| formula | symmetry | case | method | remark | CBM effective mass [mₑ] |
|---|---|---|---|---|---|
| HgO | P3₂21, No. 154 | -0.75% (10-10) biaxial strain | r2SCAN+D3(BJ) | - | 2.25 |
| C₁₄H₂₆PdO₆ | P-1, No. 2 | - | rVV10 | doubtful | 5.72 |
| Li₂MgSiTe₄ | I-42m, No. 121 | - | SCAN | - | 0.38 |
| Na4MgSi2Se6 | C2 | -3% uniaxial strain along [100], other dimensions held | MS1 | - | 0.75 |
| Li2InGaSe2Te2 | Aem2 | - | DFT-PBEsol | - | 0.20 |
| C28H12F4N4O2S2 | P-1 | at 1 GPa | DFT (LDA) | doubtful: the gap is so narrow that the bands may be inverted | 1.71 |
| C14H10N4O4 | P-1 | - | HSE06+D3(BJ) | doubtful | 4.52 |
| Al₄InAs₄Sb | I-4m2, No. 119 | - | SCAN | - | 0.13 |
| Ta3NbO6 | P-1 | -1.2% uniaxial strain along [100] | DFT (r2SCAN) | doubtful | 2.18 |
| CrCuS₂ | P6₃/mmc, No. 194 | - | vdW-DF | - | 0.86 |
| SnGa₂ZnO₆ | R3, No. 146 | +1% [11-20] uniaxial strain | DFT (LDA) | - | 0.20 |
| AlIn₃P₃As | P3m1, No. 156 | -0.75% (0001) biaxial strain | DFT (r2SCAN) | - | 0.10 |
| Bi2Ge2O7 | C2/m | - | mTASK | - | 0.52 |
| C18H14O2Se2 | P-1 | +0.75% biaxial strain in the (010) plane | rVV10 | doubtful | 1.16 |
| ScLaO₃ | P2/c, No. 13 | - | HISS | - | 1.17 |
| 3R-WS₂ | R3m, No. 160 | - | TASK | doubtful | 0.44 |